DFT results

near-interface Si dangling bond (back bonds: 2 Si, 1 O) in HfSiO₄ on Si(001), 0.7 Å into the Si from interface 1, the upper (001) face of Si against HfSiO4, total charge +1, reaction: Si-H + H in a bond of the channel → bare Si + H2 / hybrid DFT (HSE06) (remark: one path at one site in one model; this method missed its lab check) / reverse barrier 0.69 eV
Si₀.₅Ge₀.₅(100)-(2×1):Cl (one Cl per dimer atom), etch step (*Si)SiCl3 → *SiCl + SiCl2(g) (SiCl2 leaving; once the site has reacted with 2 Cl2), at the Si that starts bonded to Cl at 2.05, Cl at 2.05, Cl at 2.06 and Si at 2.46 Å, whose 2.06 Å bond breaks, whose 2.46 Å bond breaks, 1.22 nm² cell / r2SCAN+rVV10 (remark: this method missed its lab check on barriers; includes the strain of a crowded layer; may include the relief of strain in an etched pit; one random arrangement of the alloy) / reverse barrier (from the adsorbed products) 0.11 eV
AlN(0001) with co-adsorbed H on surrounding sites, reaction Ga(C2H5)3(g) + NH2* → NH(Ga(C2H5)2)* + C2H6(g) (exchange with a surface group; the two bonds swap partners) at a surface Al atom, H on three top atoms in four, a neighbouring Al bears H, 1.00 nm² cell / r2SCAN+rVV10 (remark: not checked against measurements; a higher saddle may lie on the way; a lower path may exist; the saddle covers only a later part of the step; the saddle covers only part of the step; the saddle may be that of another motion; the surface rearranged as it relaxed) / reverse barrier (from an intermediate) 1.84 eV
α-cristobalite SiO₂ cut along the (101) plane and hydroxylated to 4.9 Q³ Si–OH groups per nm², etch step (*O)3SnF + HF(g) → (*O)2SnF2···*OH (HF adding across the Sn-O back bond; Sn in place of the reacting Si atom), 1.63 nm² cell / RPBE//r2SCAN+rVV10 (remark: r2SCAN+rVV10 missed its lab check on barriers; the product has a lower form) / reverse barrier 0.44 eV
H-passivated InN(0001), reaction In(CH3)3(g) + H* → In(CH3)2* + CH4(g) (exchange with a surface group; the molecule's C atom bonds to the surface group's H atom, and the rest of the molecule stays on the surface) at a surface In atom, H on three top atoms in four, 1.30 nm² cell / r2SCAN+rVV10 (remark: not checked against measurements; a carrier lies partly on the slab's underside; other bonds change too; the product isn't quite the equation's) / reverse barrier (from the adsorbed products) 1.87 eV
Si(110) with a monolayer of F (one on each outermost Si atom), etch step (*Si)(*SiF)2SiF + Cl(g) → (*Si)(*SiF)SiClF + *SiF• (Cl• breaking the Si-Si chain bond), 1.25 nm² cell / RPBE//r2SCAN+rVV10 (remark: r2SCAN+rVV10 missed its lab check on barriers; a barrierless path may exist; a lower path may exist; any barrier to the etchant's arrival is left out; other bonds change too; semilocal DFT tends to lower or remove radicals' barriers; the saddle covers only a later part of the step; the saddle covers only part of the step; the saddle may be that of another motion) / reverse barrier 0.87 eV
GaN(10-10) passivated with a single NH₂ on every outermost Ga and a single H on every outermost N, etch step *Ga + *NH2 + HF(g) + NH3(g) → *Ga-F + NH3(g) + NH3(g) (HF turning NH2 into NH3, with NH3 as the proton's relay), 0.99 nm² cell / RPBE//r2SCAN+rVV10 (remark: not checked against measurements; a barrierless path may exist; a higher saddle may lie on the way; the saddle covers only a later part of the step; the saddle covers only part of the step) / reverse barrier (from an intermediate) 0.09 eV
a Ga dangling bond (backed by two As and one O) near the interface of Al2O3 on Ga-terminated GaAs(001), 0.8 Å into the GaAs from interface 1, the upper cation-terminated (001) face of GaAs against Al2O3, total charge 0, reaction: among the atoms of Ga-H + HF, a step that breaks Ga-H, Al-O, Al-O, O-Al and F-H and forms Ga-O, O-Al, O-Al, Al-F, Al-F, Al-O, Al-O and H-H / DFT (r2SCAN) (remark: one path at one site in one model; a more direct path may be much lower; the products have a lower arrangement; not checked against measurements) / reverse barrier 1.38 eV
Ir(111) + 0.25 ML O (fcc hollow, 2×2 supercell), reaction RuCp2 → Ru(C5H5)* + C5H5* (dissociative adsorption), 1.02 nm² cell / RPBE//r2SCAN+rVV10 (remark: r2SCAN+rVV10 missed its lab check on barriers; a lower path may exist; the saddle covers only part of the step) / reverse barrier (largest rise from a minimum to a saddle) 0.25 eV
β-Si₃N₄(0001) with respective NH₂ and NH surface densities of 6.0 and 6.0 nm⁻², reaction Ta-N-H* + TiCl4 → Ta-N-TiCl3* + HCl (next cycle's ligand exchange; following N-H* + TaCl5 → N-TaCl4* + HCl and then N-TaCl4* + NH3 → N-TaCl3(NH2)* + HCl and then N-TaCl3(NH2)* + NH3 → N-TaCl2(NH2)2* + HCl and then N-TaCl2(NH2)2* + NH3 → N-TaCl(NH2)3* + HCl and then N-TaCl(NH2)3* + NH3 → N-Ta(NH2)4* + HCl; the grafted Ta is bonded to one NH of the surface), 1.50 nm² cell / RPBE//r2SCAN+rVV10 (remark: r2SCAN+rVV10 missed its lab check on barriers; a higher saddle may lie on the way; the saddle covers only a later part of the step; the saddle covers only part of the step) / reverse barrier (from the adsorbed products) 0.06 eV
an O vacancy near the interface of amorphous Al2O3 on ZnO(11-20), 5.5 Å into the ZnO from interface 1, total charge +2, reaction: H in the O vacancy + H on a nearby anion → the vacancy + H2 / HISS (remark: one path at one site in one model; not checked against measurements) / reverse barrier 0.47 eV
an O vacancy near the interface of SiO2 on Si0.5Ge0.5(001) strained to Si, 5.7 Å into the amorphous SiO2 from interface 1, total charge 0, reaction: Si-Si + H2 → Si-H + H-Si / DFT (r2SCAN) (remark: one path at one site in one model; not checked against measurements) / reverse barrier 3.40 eV